Calculations on ZrN (No. 139) (-3% biaxial strain in the (001) plane) with PBE+SOC yield a density of states within about 0.4 eV of the Fermi level of 0.313 states/eV per atom.

Calculations on Nb_Cr in WCr2P3 (No. 187) (1/8 substitution) with GGA-PBEsol yield a density of states within about 0.4 eV of the Fermi level of 0.546 states/eV per atom.

Calculations on Ge_Sn^0 (site 2 of 2) in SnGe2 (No. 156) (24 atoms/cell) with PBE+D3 yield a density of states within about 0.4 eV of the Fermi level of 0.083 states/eV per atom.

When Cu (Fm-3m) is measured, the shear modulus is 48.3 GPa (293 K, isotropic aggregate), the Young's modulus is 120 GPa (fcc), the C11 is 168 GPa (fcc, single crystal, 298 K), the C12 is 122.1 GPa (fcc) and the C44 is 75.4 GPa (fcc). Calculations on Cu (Fm-3m) with GGA-PBEsol yield a density of states within about 0.4 eV of the Fermi level of 0.321 states/eV per atom, a shear modulus (Hill average) of 60.26 GPa, a Young's modulus (Hill average) of 161.5 GPa, an elastic constant C11 of 209.5 GPa, an elastic constant C12 of 147.5 GPa and an elastic constant C44 of 93.83 GPa.

With DFT-LDA, we obtain for Al3Zn (No. 194) a density of states within about 0.4 eV of the Fermi level of 0.406 states/eV per atom.

With AM05, we obtain for Li2AuCd (No. 225) a density of states within about 0.4 eV of the Fermi level of 0.288 states/eV per atom.

With MS2, we obtain for V3Bi2 (R-3m) a density of states within about 0.4 eV of the Fermi level of 0.827 states/eV per atom.

Calculations on TaMoN2 (No. 156) with RPBE yield a density of states within about 0.4 eV of the Fermi level of 0.333 states/eV per atom.

Calculations on V_Sb^0 in anti-Th3P4-type La4Sb3 (28 atoms/cell) with WC yield a density of states within about 0.4 eV of the Fermi level of 0.985 states/eV per atom.

Calculations on B_C in TiNbC2 (No. 166) (doped with 12.5% boron) with GGA-PBEsol yield a density of states within about 0.4 eV of the Fermi level of 0.301 states/eV per atom.

Calculations on As_Sn (site 1 of 2) in Cu3Sn2Bi (No. 164) (doped with 25% arsenic) with GGA-PBE yield a density of states within about 0.4 eV of the Fermi level of 0.397 states/eV per atom.

Calculations on Hf_Zr in TiZrCN (No. 160) (1/7 substitution) with GGA-PBEsol yield a density of states within about 0.4 eV of the Fermi level of 0.292 states/eV per atom.

With r2SCAN+SOC, we obtain for Hg_Al (site 2 of 3) in TaAl5 (No. 182) (doped with 10% mercury) a density of states within about 0.4 eV of the Fermi level of 0.458 states/eV per atom.

Calculations on Hg2AsI (No. 160) with DFT-LDA yield a density of states within about 0.4 eV of the Fermi level of 0.113 states/eV per atom.

With DFT-LDA, we obtain for Ni_Co in marcasite-type CoTe2 (doped with 25% nickel) a density of states within about 0.4 eV of the Fermi level of 0.741 states/eV per atom, a net spin moment of the cell of 0.000 μB and a largest spin moment on one atom of 0.000 μB.

With rVV10, we obtain for B2 AlRh (remark: doubtful) a density of states within about 0.4 eV of the Fermi level of 0.305 states/eV per atom.